Calculated properties

r2SCAN predicts that the P-P pair (P on Cu's site) in copper (Cu) in Fm-3m (108 atoms in the defect-free supercell) (remark: not checked against measurements; the two sharing one site, which wasn't tried, may be lower; only an order of magnitude, with no vibrational entropy) has a base-10 logarithm of the mass-action constant for pair formation at 100 °C (dilute solution, concentrations per host atom) of 0.8 and a base-10 logarithm of the mass-action constant for pair formation at 400 °C (dilute solution, concentrations per host atom) of 0.7.

PBEsol on rescaled r2SCAN geometries gives the Cu-Ti pair (Cu on Al's site and Ti on Al's site) in aluminum (Al) in Fm-3m (108 atoms in the defect-free supercell) (remark: not checked against measurements; takes r2SCAN's k-mesh correction, which is too large for this functional; may not be converged with the k-mesh; only an order of magnitude, with no vibrational entropy) a base-10 logarithm of the mass-action constant for pair formation at 100 °C (dilute solution, concentrations per host atom) of 2.3 and a base-10 logarithm of the mass-action constant for pair formation at 400 °C (dilute solution, concentrations per host atom) of 2.0.